First-principles data

r2SCAN+rVV10 on rescaled rev-vdW-DF2 geometries run on N in place of one Cu atom in the top plane of the Cu(100) surface, N relaxes off the site (remark: the same calculation in rev-vdW-DF2 missed its lab check on pure metals) finished: substitution energy of N for Cu (N referenced to gas-phase NH3 minus 3/2 H2, Cu to solid Cu) = 2.21 eV, E_segr from a like site at 5.4 Å depth to this site (negative if exothermic) = -1.50 eV
rev-vdW-DF2 run on substitutional Pt impurity at a lattice site 5.2 Å beneath the (111) surface of Mo (remark: this method missed its lab check on pure metals) finished: substitution energy E_sub (Pt on the Mo site, elemental solid reference states) = 0.49 eV
BEEF-vdW on rescaled rev-vdW-DF2 geometries run on Cl_Sc defect 2.6 Å beneath the Al/Sc-terminated (111) surface of Al3Sc, Cl moves off-site on relaxation (remark: the same calculation in rev-vdW-DF2 missed its lab check on pure metals) finished: energy to replace one scandium atom with chlorine, referred to gaseous HCl less half a molecule of H2 and to solid scandium = 3.22 eV, E_segr from a like site at 4.9 Å depth to this site (negative if exothermic) = -1.22 eV
RPBE on rescaled rev-vdW-DF2 geometries run on substitutional Cl on one Si site 4.2 Å below the Si-terminated TaSi2(10-12) surface (remark: the same calculation in rev-vdW-DF2 missed its lab check on pure metals) finished: energy to replace one silicon atom with chlorine, referred to gaseous HCl less half a molecule of H2 and to solid silicon = 3.92 eV
RPBE on rescaled rev-vdW-DF2 geometries run on one Cl atom replacing one Si atom 0.5 Å under the Si-terminated (112) face of MoSi2 in its tetragonal form, Cl moves off-site on relaxation (remark: the same calculation in rev-vdW-DF2 missed its lab check on pure metals) finished: energy to replace one silicon atom with chlorine, referred to gaseous HCl less half a molecule of H2 and to solid silicon = 0.10 eV, E_segr from a like site at 4.4 Å depth to this site (negative if exothermic) = -4.23 eV
RPBE on rescaled rev-vdW-DF2 geometries run on Ta in place of one Co atom 4.3 Å below the Co/Si-terminated CoSi(100) surface (remark: the same calculation in rev-vdW-DF2 missed its lab check on pure metals; the clean slab may be magnetic) finished: Ta_Co defect formation energy (μ_Ta from solid Ta, μ_Co from ferromagnetic bulk Co) = 2.48 eV
rev-vdW-DF2 run on S in place of one Pt atom 1.0 Å below the Si-terminated PtSi(011) surface, axes b < a < c, S relaxes off the site (remark: this method missed its lab check on pure metals) finished: substitutional formation energy E_f (μ_S from gaseous H2S minus H2, μ_Pt from bulk solid Pt) = 0.31 eV, E_segr from a like site at 4.0 Å depth to this site (negative if exothermic) = -2.45 eV
BEEF-vdW on rescaled rev-vdW-DF2 geometries run on Al in place of one Ir atom 4.4 Å below the Al/Ir-terminated IrAl(110) surface (remark: the same calculation in rev-vdW-DF2 missed its lab check on pure metals) finished: substitution energy E_sub (Al on the Ir site, elemental solid reference states) = 1.90 eV
BEEF-vdW on rescaled rev-vdW-DF2 geometries run on B_Sc in ScSi(010) (Sc-terminated, top-plane site), axes c < a < b, B relaxes off the site (remark: the same calculation in rev-vdW-DF2 missed its lab check on pure metals) finished: substitution energy of B for Sc (B referenced to gas-phase BH3 minus 3/2 H2, Sc to solid Sc) = 2.49 eV
BEEF-vdW on rescaled rev-vdW-DF2 geometries run on Ir_Ni defect 4.2 Å beneath the Al/Ni-terminated (110) surface of NiAl (remark: the same calculation in rev-vdW-DF2 missed its lab check on pure metals) finished: Ir_Ni defect formation energy (μ_Ir from solid Ir, μ_Ni from ferromagnetic bulk Ni) = -0.41 eV
r2SCAN run on Ir substituted at the Ta position in non-crystalline Ta50Si20N30, sample mean, one value per site (remark: not checked against measurements; a learned potential made the glass) finished: substitutional formation energy referenced to bulk Ir and bulk Ta = 1.03 eV
RPBE on rescaled rev-vdW-DF2 geometries run on one Cl atom filling a single W vacancy 3.1 Å beneath the Si-terminated (112) facet of tetragonal-phase WSi2, Cl moves off-site on relaxation (remark: the same calculation in rev-vdW-DF2 missed its lab check on pure metals) finished: energy to replace one tungsten atom with chlorine, referred to gaseous HCl less half a molecule of H2 and to solid tungsten = 5.57 eV, E_segr from a like site at 5.1 Å depth to this site (negative if exothermic) = -1.02 eV
RPBE on rescaled rev-vdW-DF2 geometries run on Si_Rh defect 4.3 Å beneath the Al/Rh-terminated (110) surface of RhAl (remark: the same calculation in rev-vdW-DF2 missed its lab check on pure metals) finished: substitution energy E_sub (Si on the Rh site, elemental solid reference states) = 3.37 eV
r2SCAN+rVV10 on rescaled rev-vdW-DF2 geometries run on substitutional Si impurity at a lattice site 4.0 Å beneath the (110) surface of Rh (remark: the same calculation in rev-vdW-DF2 missed its lab check on pure metals) finished: substitution energy E_sub (Si on the Rh site, elemental solid reference states) = -1.50 eV, E_segr from a like site at 5.2 Å depth to this site (negative if exothermic) = -0.04 eV
r2SCAN+rVV10 on rescaled rev-vdW-DF2 geometries run on Sb substituting for one Ir atom 4.6 Å beneath the stepped Ir(211) surface (remark: the same calculation in rev-vdW-DF2 missed its lab check on pure metals) finished: substitution energy of Sb for Ir (Sb referenced to gas-phase SbH3 minus 3/2 H2, Ir to solid Ir) = -0.06 eV
BEEF-vdW on rescaled rev-vdW-DF2 geometries run on Br_Co defect 4.1 Å beneath the Al/Co-terminated (110) surface of CoAl (remark: the same calculation in rev-vdW-DF2 missed its lab check on pure metals) finished: E_sub (Br from HBr(g) − ½ H2(g), Co to FM bulk Co) = 5.85 eV